Computed values

| formula | symmetry | theory | remark | result | expt. |
|---|---|---|---|---|---|
| Ti2NbC2Si | P63mc | WC | - | electronic density of states near the Fermi level (within about 0.4 eV) 0.324 states/eV per atom | - |
| ZrScAg2Ga2 | C2/m | r2SCAN+rVV10 | - | electronic density of states near the Fermi level (within about 0.4 eV) 0.627 states/eV per atom; ΔH_mix relative to ScAgGa (P63/mmc) and ZrAgGa (P63/mmc) 3.769 meV atom⁻¹ | - |
| Pb4Se3S5 | Cm | r²SCAN | - | electronic density of states near the Fermi level (within about 0.4 eV) 0.402 states/eV per atom; highest zone-center phonon frequency of the computed cell 263.0 cm⁻¹; ΔH_mix relative to PbS2 (Fd-3m) and PbSe2 (Fd-3m) 1.149 meV atom⁻¹ | - |
| AgCu3ScMg | R3m | r²SCAN | - | electronic density of states near the Fermi level (within about 0.4 eV) 0.490 states/eV per atom; highest zone-center phonon frequency of the computed cell 287.5 cm⁻¹; ΔH_mix relative to MgScCu4 (F-43m) and MgScAg4 (F-43m) 32.34 meV atom⁻¹ | - |
| Mn3Cd5Se4Te4 | R3m | PBEsol | not the ground state | electronic density of states near the Fermi level (within about 0.4 eV) 0.209 states/eV per atom; spin polarization near E_F -81.43 %; largest on-site spin moment 4.424 Bohr magnetons | - |
| RhMn | Pmma | PBEsol | - | electronic density of states near the Fermi level (within about 0.4 eV) 1.027 states/eV per atom; highest zone-center phonon frequency of the computed cell 266.6 cm⁻¹; largest on-site spin moment 2.249 Bohr magnetons | RhMn (tetragonal CuAu (L1_0) type, P4/mmm): ordered moment = 2.3 μB (for Mn, 77 K, neutron diffraction) |
| Sn2Cd4SeTe5 | P3m1 | LDA | doubtful | electronic density of states near the Fermi level (within about 0.4 eV) 0.303 states/eV per atom | - |
| NiCu5Co2 | P2/m | PBEsol | - | electronic density of states near the Fermi level (within about 0.4 eV) 0.843 states/eV per atom; spin polarization near E_F -43.83 %; modulus of rigidity (Hill average) 76.79 GPa; Young's modulus E in the Hill approximation 203.1 GPa; highest zone-center phonon frequency of the computed cell 288.6 cm⁻¹; largest on-site spin moment 1.575 Bohr magnetons | - |
| Ru5Nb | Cmmm | HSE06 | - | electronic density of states near the Fermi level (within about 0.4 eV) 0.737 states/eV per atom; modulus of rigidity (Hill average) 150.7 GPa; Young's modulus E in the Hill approximation 389.2 GPa; highest zone-center phonon frequency of the computed cell 247.1 cm⁻¹; Poisson's ratio (Voigt–Reuss–Hill average) 0.291; aggregate compressional wave velocity V_P 6.583 km s⁻¹ | - |
| Ti4TaHf | C2/m | PBEsol | - | electronic density of states near the Fermi level (within about 0.4 eV) 1.192 states/eV per atom; highest zone-center phonon frequency of the computed cell 269.0 cm⁻¹ | - |
| Zn9Al2Ga | P-1 | r²SCAN | - | electronic density of states near the Fermi level (within about 0.4 eV) 0.263 states/eV per atom; highest zone-center phonon frequency of the computed cell 289.9 cm⁻¹ | - |
| Ti2Bi5O12 | C2/m | PBEsol | - | electronic density of states near the Fermi level (within about 0.4 eV) 0.216 states/eV per atom; modulus of rigidity (Hill average) 45.99 GPa; Young's modulus E in the Hill approximation 124.3 GPa; Poisson's ratio (Voigt–Reuss–Hill average) 0.352; aggregate compressional wave velocity V_P 4.904 km s⁻¹; isotropic aggregate V_S 2.345 km s⁻¹ | - |
| Pb3GeSi10 | R3m | PBEsol | - | electronic density of states near the Fermi level (within about 0.4 eV) 0.167 states/eV per atom | - |
| CoRhSrAs2 | I-4m2 | PBEsol | - | electronic density of states near the Fermi level (within about 0.4 eV) 0.754 states/eV per atom | - |
| Rh2SnCu9 | Immm | PBEsol | - | electronic density of states near the Fermi level (within about 0.4 eV) 0.525 states/eV per atom; modulus of rigidity (Hill average) 50.54 GPa; Young's modulus E in the Hill approximation 137.9 GPa; highest zone-center phonon frequency of the computed cell 246.5 cm⁻¹; ΔH_mix relative to Cu3Sn (I4/mmm) and Cu3Rh (I4/mmm) -19.84 meV atom⁻¹; Poisson's ratio (Voigt–Reuss–Hill average) 0.365 | - |
| AlW2C | Cm | SG4 | - | electronic density of states near the Fermi level (within about 0.4 eV) 0.618 states/eV per atom | - |
| Ca2AgPtIn4 | Amm2 | optB88-vdW | - | electronic density of states near the Fermi level (within about 0.4 eV) 0.393 states/eV per atom | - |
| Ta2Fe2Te5Se | Pm | HSE06+D3(BJ) | - | electronic density of states near the Fermi level (within about 0.4 eV) 0.160 states/eV per atom; spin polarization near E_F -4.36 %; largest on-site spin moment 3.125 Bohr magnetons; ΔH_mix relative to FeTaTe3 (P21/m) and FeTaSe3 (P21/m) 1.123 meV atom⁻¹ | - |
| AgAlTi2 | P4/mmm | r2SCAN+D3(BJ)-ATM | - | electronic density of states near the Fermi level (within about 0.4 eV) 1.071 states/eV per atom; ΔH_mix relative to TiAl (P4/mmm) and TiAg (P4/mmm) 7.771 meV atom⁻¹ | - |
| PdSrSiGe2 | Fmm2 | PBEsol | - | electronic density of states near the Fermi level (within about 0.4 eV) 0.337 states/eV per atom | - |
| L12 Pd3Ti | - | r2SCAN+rVV10 | - | electronic density of states near the Fermi level (within about 0.4 eV) 0.798 states/eV per atom | - |
| Au3PtMg4Sb4 | P-43m | PBEsol | doubtful | electronic density of states near the Fermi level (within about 0.4 eV) 0.176 states/eV per atom | - |
| Pt4HfSe9Te | P3m1 | rVV10 | - | electronic density of states near the Fermi level (within about 0.4 eV) 0.297 states/eV per atom | - |
| Hf3TiIn | Imm2 | PBEsol | - | electronic density of states near the Fermi level (within about 0.4 eV) 1.134 states/eV per atom; highest zone-center phonon frequency of the computed cell 209.8 cm⁻¹; ΔH_mix relative to Ti4In (Immm) and Hf4In (Immm) 5.479 meV atom⁻¹ | - |